Simulation summary

Formula & Space group & Case & Functional & Remark & ΔE^f (q = +1, E$_{F}$ = E$_{v}$, hydrostatic, ΔV/V$_{0}$ = -1.5%) [meV] & ΔE^f (q = +1, E$_{F}$ = E$_{v}$, hydrostatic, ΔV/V$_{0}$ = +1.5%) [meV] & Change in defect formation energy at -2% biaxial strain in the (001) plane for charge state +1, with the Fermi level at the VBM [meV] & Change in defect formation energy at +2% biaxial strain in the (001) plane for charge state +1, with the Fermi level at the VBM [meV] & Formation energy relative to the unstrained crystal at -1% strain under [100] uniaxial stress, charge +1, Fermi energy at the valence band edge [meV] & Formation energy relative to the unstrained crystal at +1% strain under [100] uniaxial stress, charge +1, Fermi energy at the valence band edge [meV] \\
\hline
θ-Al$_{2}$O$_{3}$ & C2/m & N$_\text{O}$–Ga$_\text{Al}$ complex, most stable configuration of each charge state & HSE06 & not checked against measurements & 118 & -115 & 537 & -515 & 146 & -143 \\